DFT results

| crystal | symmetry | case | theory | remark | result |
|---|---|---|---|---|---|
| formation of TiCl3* and CH4* from Ti(CH3)Cl3* and H* on Al-terminated γ-TiAl(110) | - | - | harmonic transition-state theory on optB88-vdW//rev-vdW-DF2 | the same calculation in rev-vdW-DF2 missed its lab check on barriers; a much lower path may exist | log10 of the forward rate constant in s⁻¹ at 200 °C, per site at unit coverages -1.9; log10 of the forward rate constant in s⁻¹ at 300 °C, per site at unit coverages 0.9; log10 of the forward rate constant in s⁻¹ at 400 °C, per site at unit coverages 2.8; log10 of the backward rate constant in site⁻¹ s⁻¹ at 300 °C and unit coverages 0.3 |
| aqueous-phase peracetic acid oxidation of the Si-Sn bond in a Si(OH)3-SnH3 cluster representing SiGeSn | - | with 3 extra water molecules treated explicitly, 1 mol L⁻¹ etchant, oxidation via a multistep mechanism | ωB97M-V/C-PCM//B3LYP-D4 | this method missed its lab check | G_rel of the product complex (25 °C, reference: infinitely separated reactants) -447.3 kJ/mol |
| gas-phase dissociative electron attachment e⁻ + AsMe2(SMe) → AsMe2 + SMe⁻ | - | - | r²SCAN-D4//ωB97X-D3(BJ) | not checked against measurements | Eth (thermochemical, 0 K) 0.82 eV |
| gallium zinc oxide (amorphous, 1 Ga per 2 Zn) | - | O atom (bonded to 1 Ga and 3 Zn; 2.72 Å from the defect) at an O vacancy holding one H (charge -1; as H on metal; the missing O was bonded to 2 Ga and 1 Zn; nearest metals Ga at 1.6 Å, Ga at 1.7 Å, Zn at 2.1 Å, Zn at 2.6 Å and Zn at 3.5 Å) | r2SCAN | such values missed their lab check; a learned potential made the glass; metals trap two of the electrons, and in HSE06 such forms are almost never as stable as charge +1 | ¹⁷O C_Q 4.02 MHz; EFG tensor asymmetry 0.35 |
| the gas-phase dissociative electron attachment e⁻ + ZrCpMe → ZrMe⁻ + Cp | - | - | PBE0-D3(BJ)//ωB97X-D3(BJ) | not checked against measurements | Eth (thermochemical, 0 K) 3.92 eV |
| diamond cubic silicon | - | fluorine-gold pair (F_i–Au_Si), charge -1, spin 1/2, about Cs symmetry, nucleus: Si with 4 Si at 2.35 to 2.36 Å, 3.79 Å from the atom with the most spin | DD-PBE0 on HSE06 geometries | sensitive to the k-mesh | Voronoi atomic spin population ρ 0.033 electrons |
| Si2 on Si-terminated NbSi2(10-12) | - | - | RPBE//rev-vdW-DF2 | the same calculation in rev-vdW-DF2 missed its lab check | formation energy relative to SiH4(g) and H2(g) -0.55 eV |
| wurtzite AlN co-doped with Zn (8.33% of cation sites) and Ti (8.33% of cation sites) | - | (0001) film, in-plane biaxial strain +2%, a single quasi-random Al40Zn4Ti4N48 configuration | LDA | the same calculation in r2SCAN+rVV10 missed its lab check | kt² 17.3 % |
| third transition state in the aqueous cleavage of the Ge-N bond of Ge(OH)3-NH2 (a cluster model of the oxidised surface of a nitride of Ge) by acid hydrolysis with H3O⁺ | - | 3 further explicit waters, etchant at 1 mol/L, associative path; at this point: Ge-N breaks | ωB97M-V/SMD//B3LYP-D4 | - | Ge(central)–N(leaving) Wiberg index 0.07; IAO atomic charge at the Ge centre 1.79 e; IAO charge q(N) of the leaving atom -0.86 e |
| MoSi2 | I4/mmm | free-standing 0.45 nm thick (110) film, 2 atomic layers, 300 K, current along [1-10] | r2SCAN | not checked against measurements | ballistic conductance per unit width at E − EF = -0.2 eV 4.55 G₀/nm; ballistic conductance per unit width at E − EF = -0.1 eV 4.31 G₀/nm; ballistic conductance per unit width at E − EF = +0.1 eV 3.75 G₀/nm; ballistic conductance per unit width at E − EF = +0.2 eV 3.48 G₀/nm |
| AlCl3 on Ge(110) terminated by one H atom per surface Ge atom | - | molecular adsorbate, areal density 0.74 nm⁻² | rev-vdW-DF2//r²SCAN+rVV10 | not checked against measurements | binding energy relative to ½ Al2Cl6 (negative = more stable than ½ Al2Cl6) -0.09 eV |
| Si0.5Ge0.5(100), with OH on each dimer's Si and H on its Ge, on alternate sides of the row | - | - | HSE06//r²SCAN+rVV10 | one random arrangement of the alloy; a thin slab's edges, which may be those of its other face | EV relative to E_vac -4.94 eV; CBM vs. vacuum -3.23 eV |
| clean (001)-oriented C54 TiSi2 surface | - | surface Si atom (bonded to 4 Ti, and to Ge of the adsorbate; 0.1 Å above the adsorbate-free surface's top heavy atom) beside reacted GeH4 (split into GeH3 (on Si and Ti) and H (on Si and Ti)), surface coverage 0.64 nm⁻² | r²SCAN ΔSCF on r²SCAN+rVV10 geometries | its lab check passed, but had no case like this; the thin slab distorts; the surface is metastable, as it has a lower form; other products may be lower | BE(Si 2p3/2) relative to the Fermi edge with single-line experimental calibration 99.31 eV; ΔBE(Si 2p3/2) vs. the substrate peak 0.34 eV; initial-state term of ΔEB(Si 2p3/2) relative to the substrate line 0.44 eV; core-hole screening contribution to the Si 2p3/2 BE shift relative to the substrate signal -0.10 eV |
| gaseous SiMe(NMe2)2⁺ | - | cation of: bis(dimethylamido)(methyl)silicon | ωB97M-V//ωB97X-D3(BJ) | - | ground-state multiplicity 1 |
| amorphous indium gallium zinc oxide with an atomic ratio of In:Ga:Zn = 2:3:1 | - | In atom (neighbours O at 2.06, 2.13, 2.14, 2.19, 2.26 and 2.53 Å; nearest metal Ga at 3.07 Å; 4.97 Å from the defect) at an O vacancy holding one H (charge 0; as H on metal; the missing O was bonded to 2 In and 2 Ga; nearest metals In at 1.7 Å, Zn at 1.8 Å, Ga at 2.2 Å, Ga at 3.2 Å and Ga at 3.6 Å) | r2SCAN | not checked against measurements; a learned potential made the glass; it may ionize in a larger cell; this method's Ga and In couplings were 30 to 70% too small in two measured radicals; the isotropic part lacks core polarization; this form is never the stable one in HSE06 | isotropic part of the ¹¹⁵In hyperfine tensor 111 MHz; weakest principal hyperfine coupling to the indium-115 nucleus 109 MHz; ¹¹⁵In A-tensor principal value (middle by absolute value) 110 MHz; largest-magnitude principal value of the ¹¹⁵In hyperfine tensor 114 MHz |
| first transition state in the aqueous cleavage of the Sn-O bond of Sn(CH3)(OH)2-OSn(OH)2CH3 (a cluster model of a tin-oxo resist) by HO2⁻ (keeping its O-O bond) | - | 3 further explicit waters, etchant at 1 mol/L, a path on which the metal first binds the new group; at this point: Sn-O forms | ωB97M-V/SMD//B3LYP-D4 | - | Sn(central)–O(leaving) Wiberg index 0.68; IAO atomic charge at the Sn centre 1.84 e; IAO charge q(O) of the leaving atom -1.01 e |
| dissociation of adsorbed Cu(CH3C(CH2)CH3) into adsorbed Cu and adsorbed CH3C(CH2)CH3 on Al-terminated θ-CuAl2(001) | - | - | harmonic transition-state theory on rev-vdW-DF2 | this method missed its lab check on barriers; the surface itself rearranges; the saddle has no imaginary mode on a rigid slab; the saddle is mainly another motion than the bond's breaking | log10 of the backward rate constant in site⁻¹ s⁻¹ at 300 °C and unit coverages 6.1 |
| the gas-phase dissociation IrCp(CNMe) → Ir(CNMe) + Cp | - | CNMe: methyl isocyanide | ωB97M-V//ωB97X-D3(BJ) | not checked against measurements; a ground state's spin is unsure | bond dissociation energy (BDE) at 0 K 3.17 eV |
| reaction Ru(chd)(CO)2* → Ru(CO)2* + chd* on Ru/Si-terminated CsCl-type RuSi(110) | - | chd: 1,3-cyclohexadiene | harmonic transition-state theory on r²SCAN+rVV10//rev-vdW-DF2 | the same calculation in rev-vdW-DF2 missed its lab check on barriers | decadic logarithm of the forward rate coefficient in s⁻¹ at 200 °C -2.3; decadic logarithm of the forward rate coefficient in s⁻¹ at 300 °C 0.4; decadic logarithm of the forward rate coefficient in s⁻¹ at 400 °C 2.2; log10 of the backward rate constant in site⁻¹ s⁻¹ at 300 °C and unit coverages 1.0 |
| Se vacancy in freestanding monolayer InSe | - | - | rev-vdW-DF2 | not checked against measurements | formation energy for q = 0 with μ_Se = E(bulk Se) 2.01 eV; formation energy at q = 0 under indium-rich conditions 1.12 eV; formation energy at q = 0 under selenium-rich conditions 2.01 eV |
| bare Cu(111) surface | - | reaction 2 CH3SO3* → C2H6SO3* + SO3* at a full inhibitor layer of methanesulfonic acid (bound by MeSO3H → CH3SO3* + ½ H2; 5.4 per nm²), A = 1.48 nm² per cell | r²SCAN+rVV10 | this method missed its lab check on layers' densities and losses | energy barrier 2.07 eV |
| cubic diamond (carbon) | - | nitrogen at an interstitial site, charge 0, spin 1/2, about C2v symmetry, nucleus: C with 1 N at 1.27 Å and 2 C at 1.42 Å, with the most spin | DD-PBE0 on HSE06 geometries | - | isotropic ¹³C hyperfine coupling constant 82.2 MHz; anisotropic ¹³C HFC A_aniso (A∥ = A_iso + 2A_aniso) 82.5 MHz; Voronoi atomic spin population ρ 0.670 electrons |
| bare Pt(111) surface | - | reaction [C5H14NSi]* + MoO2Cl2 → Cl* + [C5H14NSi]MoO2Cl* at a full inhibitor layer of (dimethylamino)trimethylsilane (bound by SiMe3(NMe2) → SiC5H14N* + ½ H2; 1.8 per nm²), A = 1.67 nm² per cell | r²SCAN+rVV10 | not checked against measurements; the top may be a constrained point on the way into the layer | apparent activation energy relative to the separated reactants -0.34 eV |
| V6O13 | C2/m | - | optB88-vdW//rev-vdW-DF2 | not checked against measurements; its phonons are doubtful; open d shells are described poorly without a U | enthalpy of formation at 298 K from solid V and O2 gas at 1 bar (harmonic approximation) -2.570 eV atom⁻¹ |
| Al(N(CH3)2)I2 adsorbed on Al-terminated Al3Ti(110) | - | - | detailed balance with unit sticking on RPBE//rev-vdW-DF2 | the same calculation in rev-vdW-DF2 missed its lab check on binding energies | log10 k_des (s⁻¹) at 200 °C 5.0; log10 k_des (s⁻¹) at 300 °C 7.4; log10 k_des (s⁻¹) at 400 °C 9.0 |
| Si–N bond cleavage in SiF3-NHSiH3 (a silicon nitride cluster model) by HF2⁻ with NH4⁺ in aqueous solution | - | associative route in 1 M pre-associated etchant with 3 extra explicit solvent waters | ωB97M-V/SMD//B3LYP-D4 | this method missed its lab check; the change with temperature is unreliable; rough, as its top isn't a saddle; ωB97M-V's Si-N barriers are far below those from measured etch rates | Gibbs energy of activation at 80 °C taken as the largest increase from the reactants or any preceding minimum 39.4 kJ/mol; log10 of the pseudo-first-order Eyring rate constant per bond in s⁻¹ at 80 °C and 1 mol/L preassociated etchant 7.0 |
| gas-phase dissociative electron attachment e⁻ + SiCl2(NMe2) → SiCl2⁻ + NMe2 | - | - | r²SCAN-D4//ωB97X-D3(BJ) | not checked against measurements | Eth (thermochemical, 0 K) 0.99 eV |
| orthorhombic Al2NiSc intermetallic | Cmcm | - | r²SCAN + Boltzmann transport | this method missed its lab check | phonon-limited electrical resistivity along a at 295 K 11.3 μΩ-cm; phonon-limited electrical resistivity along b at 295 K 21.1 μΩ-cm; ρph along the c axis at 295 K 24.2 μΩ-cm; phonon-limited electrical resistivity at 295 K, averaged over directions 16.9 μΩ-cm |
| c-boron nitride | - | chlorine at an interstitial site, atoms exchanged with reservoirs of the pure elements | HSE06 | a lower state may be missing; not converged with the cell's size; not checked against measurements | formation energy in the -1 charge state with the Fermi level at the valence band maximum 23.15 eV |
| bare W(110) | - | reaction [C4H10O3P]H* + Hf(OtBu)4 → [C4H10O3P]Hf(OtBu)3* + tBuOH (Hf(OtBu)4 = tetrakis(tert-butoxo)hafnium) at a full inhibitor layer of butylphosphonic acid (bound by BuPO3H2 → PC4H10O3* + ½ H2; 5.4 per nm²), less one molecule per cell,, 1.48 nm² cell | optB88-vdW//r²SCAN+rVV10 | not checked against measurements; a product has no bond to the surface, and might desorb; the reference layer relaxed to a lower form | adsorbed-product state energy with respect to the isolated reactants -1.02 eV; reaction energy including product desorption, relative to the separated reactants -0.18 eV |
| the aqueous cleavage of the Si-O bond of Si(OH)2-O in the ring Si(OH)2O(SiH2O)4 (a cluster model of SiO2) by water (helped by H3PO4) | - | 3 further explicit waters, etchant at 1 mol/L, associative path | ωB97M-V/SMD//B3LYP-D4 | this method missed its lab check | Eel(product complex) − Eel(separated reactants) -36.8 kJ/mol |
| Mo2N(001) slab (β phase, Mo/N termination) with MoO(OH)Cl2 adsorbed | - | - | RPBE//rev-vdW-DF2 | the same calculation in rev-vdW-DF2 missed its lab check | ΔEf [Mo(s), HCl(g), H2O(g), H2(g) reference] -4.05 eV |